Crystal & Symmetry & Case & Functional & Remark & Result \\
\hline
hydroxyl-terminated monoclinic HfO$_{2}$(-111) with 2.3 terminal and 2.3 bridged OH per nm² & - & band of the O-H stretch of hydrogen-bonded OH bonded to two Hf (2 modes per cell) at the reacting site before the step O-H* + ZrCl4 → O-ZrCl3* + HCl, 1.3 nm² cell & r2SCAN+rVV10 & such values missed their lab check in r2SCAN+rVV10 & harmonic band position averaged over modes with intensities as weights 3113 1/cm; harmonic frequency of the deuterated isotopologue (D replacing H) 2271 1/cm \\
amorphous Co35Ta65 & - & melt-quenched, begun with parallel moments & LDA on PBEsol geometries & a learned potential made the glass & average atomic moment magnitude 0.00 Bohr magnetons; maximum on-site moment magnitude 0.00 Bohr magnetons \\
Si$_{3}$H$_{8}$* → SiH$_{3}$SiHSiH$_{3}$* + H* on CoSi$_{2}$(111), Si-terminated, 3.4 acac nm⁻² precoverage & - & 1.49 nm² cell, acac: acetylacetonate & harmonic transition-state theory on RPBE//rev-vdW-DF2 & the layer has a lower arrangement that the search missed; the barrier may be too high, as the path starts above the reactants' lowest state; the surface itself rearranges; the layer rearranges into a higher form than its reference, and a lower one may exist; the barrier may be too low, as DFT didn't follow the whole path; the reactant is unbound in this method, so this means little & log10(k$_{f}$/s⁻¹) at 200 °C -12.3; log10(k$_{f}$/s⁻¹) at 300 °C -8.2; log10(k$_{f}$/s⁻¹) at 400 °C -5.3 \\
hexagonal wurtzite ZnO(0001) surface hydroxylated with 5.6 bridge-bonded OH per nm² & - & reaction O-Sn(OMe)3* + H2O → O-Sn(OH)(OMe)2* + MeOH (co-reactant's ligand exchange; following O-H* + Sn(OMe)4 → O-Sn(OMe)3* + MeOH; the grafted Sn is bonded to one O and one OH of the surface), 1.08 nm² cell & r2SCAN+rVV10 & this method missed its lab check on barriers; a higher saddle may lie on the way; the barrier may be largely the molecule's release from another site; the polar slab has an unscreened field & activation barrier from the adsorbed state 0.91 eV; TS energy vs. separated reactants -0.40 eV; barrier for the back reaction of the adsorbed products 0.30 eV; overall reaction barrier, maximum energy rise from any state to a subsequent state, including product desorption 1.29 eV \\
amorphous multicomponent oxide with In, Ga and Zn cations in a mole ratio of 2:3:1 & - & O atom (bonded to 2 In and 2 Ga; to 1 In and 2 Ga without the defect; 2.95 Å from the defect) at an O vacancy holding one H (charge -1; as H on metal; the missing O was bonded to 3 In; nearest metals In at 1.8 Å, In at 2.3 Å, In at 2.5 Å, Zn at 2.9 Å and Ga at 3.0 Å) & LAK on r2SCAN geometries & such values missed their lab check; a learned potential made the glass; metals trap two of the electrons, and in HSE06 such forms are almost never as stable as charge +1 & ¹⁷O quadrupole coupling constant (C_Q) -3.26 MHz \\
gas-phase ligand exchange between HfI$_{4}$ and SiH(CH$_{3}$)$_{3}$ to form HfHI$_{3}$ and SiI(CH$_{3}$)$_{3}$ & - & - & PW6B95-D3(BJ)//ωB97X-D3(BJ) & not checked against measurements & Δ$_{r}$H(298 K) 96.0 kJ/mol \\
monoclinic ZrO$_{2}$ & P2$_{1}$/c & complex of a carbon atom occupying an oxygen lattice site and a fluorine atom occupying an oxygen lattice site ($\mathrm{C_{O}}$–$\mathrm{F_{O}}$), charge 0, spin 1/2, on the O site with 4 Zr at a mean 2.21 Å and the O site with 3 Zr at a mean 2.09 Å, about C1 symmetry, nucleus: Zr with 6 O at 2.08 to 2.26 Å and 1 C at 2.27 Å, 2.27 Å from the atom with the most spin & r2SCAN on HSE06 geometries & this charge is never the stable one & ⁹¹Zr quadrupole coupling constant C$_{Q}$ -22.7 MHz; Voronoi atomic spin population ρ 0.030 electrons \\
TiC & Fm-3m & Sb migration by the interstitial mechanism & r²SCAN & not checked against measurements & migration barrier in all three dimensions 4.78 eV; transition-state solution energy of Sb, highest saddle, vs. elemental bulk Sb 14.37 eV; energy of the true interstitial relative to the lowest-energy configuration, in which it occupies a host site 3.60 eV; migration barrier for purely interstitial diffusion, without occupying a host lattice site 1.17 eV \\
the product complex of the gas-phase protolysis NiCp2 + PH3 → Ni(PH2)Cp + CpH & - & triplet & ωB97X-D3(BJ) & - & H–C distance (bond formed in the reaction) 1.10 Å; Mayer bond index of the H-C bond that the reaction creates 0.91 \\
(0001)-oriented wurtzite ZnO between shorted (111)-oriented nickel electrodes & - & 8 cation planes thick, fcc Ni strained to fit the film, abrupt single-domain model, at the interface that the polarization points away from & r2SCAN+rVV10 & not checked against measurements & number of contacts from film O to electrode Ni, normalized by interface area 11.1 per nm²; closest O(film)···Ni(electrode) contact 1.99 Å; interatomic distance averaged over O(film)···Ni(electrode) contacts 2.04 Å; number of contacts from film Zn to electrode Ni, normalized by interface area 13.9 per nm²; closest Zn(film)···Ni(electrode) contact 2.70 Å; interatomic distance averaged over Zn(film)···Ni(electrode) contacts 2.80 Å \\
distorted cubic TaN(100) without adsorbates & - & F atom (bonded to Ta of the surface; one of 2 alike) of reacted CF2 (split into C (on N and Ta) and 2 × F (on Ta)), coverage 0.65 per nm² & r2SCAN ΔSCF on r2SCAN+rVV10 geometries & not checked against measurements; the thin slab distorts; the surface is metastable, as it has a lower form; the slab is probably too thin, so it may be 0.4 eV off; other products may be lower & ΔBE(F 1s) vs. F bonded to C in CF$_{2}$(g) (adsorbate-free surface work function Φ added) -7.94 eV; F 1s BE shift, initial-state part (adsorbate-free surface WF added, reference: F bonded to C in gas-phase CF$_{2}$) -4.21 eV; electronic relaxation part of the work-function-corrected fluorine 1s XPS shift vs. F attached to C in CF$_{2}$ vapour (Φ of the adsorbate-free surface added) -3.73 eV \\
the reaction Al(CH3)3I* → Al(CH3)2I* + CH3* on Al/Cu-terminated θ-CuAl2(101) & - & - & harmonic transition-state theory on rev-vdW-DF2 & this method missed its lab check on barriers; an adsorbate has partly split & log10 of the reverse reaction rate per site in s⁻¹ at unit coverages and 300 °C 1.9 \\
the gas-phase reaction LaCp2Me → LaCp2 + Me & - & - & a collision-limit estimate on r2SCAN-D4//PBE0-D3(BJ) & not checked against measurements & upper bound on log10(k∞/s⁻¹) at 200 °C -8.8; upper bound on log10(k∞/s⁻¹) at 300 °C -4.2; upper bound on log10(k∞/s⁻¹) at 400 °C -0.9 \\
Mn substituting for Si at the coincidence interface of tetragonal MoSi2(110) with Ti-terminated TiN(111) & - & one solute atom per 0.71 nm², matched at 4:9 surface cells, rotated by 0.1°, TiN strained by 0.9% and 0.6% & RPBE & not checked against measurements; an idealized interface, with no sites tried inside the TiN & E$_{seg}$ at the most stable segregation site, relative to a substitutional site in bulk MoSi$_{2}$ (negative if bound) -0.56 eV \\
a Ga dangling bond (backed by three N) near the interface of SiO2 on the polar faces of GaN & - & 0.7 Å into the GaN from interface 1, the Ga face, (0001), of GaN against SiO2, total charge 0, reaction: among the atoms of Ga-H + H′2, a step that breaks Ga-O, Ga-H and H-H and forms Ga-H and H-H & HISS + transition-state theory with a kT/h prefactor & one path at one site in one model; a more direct path may be much lower; not checked against measurements & log10 of the ZPE-corrected forward rate constant in s⁻¹ at 125 °C 1.0; log10 of the ZPE-corrected forward rate constant in s⁻¹ at 400 °C 6.1 \\
clean Rh(111) & - & ordered monolayer of the phosphonic acid C6H2F5O3P (R-PO(OH)2 → RPO3H* + ½ H2, R = pentafluorophenyl), 4.02 molecules per nm², 2 per cell & optB88-vdW on rev-vdW-DF2 geometries & this kind of calculation missed its lab check; such changes were mostly too negative; noisy by about 0.05 eV & ΔWF upon coating -0.34 eV \\
gaseous Si(GeH3)(NMe2)3 & - & name: tris(dimethylamino)(germyl)silane & binary-encounter-Bethe (BEB) theory on G0W0 levels//ωB97X-D3(BJ) & not checked against measurements & Maxwellian-averaged ionization rate coefficient at an electron temperature of 2 eV 1.2e-15 m³/s; Maxwellian-averaged ionization rate coefficient at an electron temperature of 3 eV 8.5e-15 m³/s; Maxwellian-averaged ionization rate coefficient at an electron temperature of 5 eV 5e-14 m³/s; Maxwellian-averaged ionization rate coefficient at an electron temperature of 10 eV 2.5e-13 m³/s \\
reaction Ni(tmeda)Cl2* → Ni(CH3N(CH2)CH2CH2N(CH3)CH3)Cl2* + H* on Ni/Si-terminated NiSi(111) precovered with 7.8 Ni per nm² & - & 1.54 nm² cell, tmeda: tetramethylethylenediamine & optB88-vdW//rev-vdW-DF2 & the same calculation in rev-vdW-DF2 missed its lab check on clean surfaces' barriers; the clean surface's value is doubtful; it binds differently on the clean surface & change in transition-state energy from the clean surface, with both energies relative to the gas -1.14 eV \\
N$_{2}$O* → NO* + N* on Mo(110) already carrying 10.7 × 10¹⁴ O adatoms/cm² & - & 1.12 nm² cell & rev-vdW-DF2 & this method missed its lab check on clean surfaces' barriers; the layer rearranges into a higher form than its reference, and a lower one may exist; the layer has a lower arrangement that the search missed; the barrier may be far too high, as the path may not begin at the reactant's lowest pose; the barrier may be far too high, as the top wasn't joined to the reactant; no saddle, as the path falls straight to the products & maximum energy along the proposed path relative to the separately adsorbed products 3.03 eV \\
near-interface Si_Al in an a-Al$_{2}$O$_{3}$/a-SiO$_{2}$ stack & - & 1.7 Å into the amorphous Al2O3 from interface 2, at a site bonded to 4 O & HSE & one site in one model & net spin moment of the cell at charge 0 1 Bohr magnetons; nearest-neighbor distance of the Si atom, to O, charge state 0 1.607 Å; q$_{IAO}$(Si), charge state 0 1.78 e; maximum Hirshfeld spin moment on a single atom (Al), charge state 0 0.28 Bohr magnetons \\
reaction Me-amd* → CH3CNCH3* + CH3N* on Sc/Si-terminated ScSi(010) (axes c < a < b) & - & Me-amd: N,N'-dimethylacetamidinate & r2SCAN+rVV10//rev-vdW-DF2 & the same calculation in rev-vdW-DF2 missed its lab check; the surface itself rearranges; the barrier may be too low, as DFT didn't follow the whole path & activation barrier relative to the adsorbed reactant 1.80 eV \\
an extra O atom in amorphous Ru80P20 & - & mean over cells, without zero-point energy & PBEsol on rescaled r2SCAN geometries & not checked against measurements; a most stable site has a host atom moved to another place, and a lower one may have been missed; a learned potential made the glass & absorption energy per atom at the most stable site relative to triplet-state O$_{2}$ gas -0.72 eV \\
Ti$_{5}$Si$_{3}$ & P6$_{3}$/mcm & helium trapped by the silicon vacancy, He next to 2 Ti & r2SCAN+rVV10 on rescaled r2SCAN geometries & not checked against measurements & vacancy trapping energy of interstitial helium neglecting zero-point energy (positive when trapping is favorable) 0.96 eV; energy released when the vacancy captures an interstitial He atom (positive if exothermic, with r²SCAN zero-point correction) 0.96 eV \\
the gas-phase dissociative electron attachment e⁻ + Al(CH2SiMe3)Cl2 → AlCl2⁻ + CH2SiMe3 & - & - & CCSD(T)//ωB97X-D3(BJ) & not checked against measurements & 0 K thermochemical threshold energy 1.32 eV \\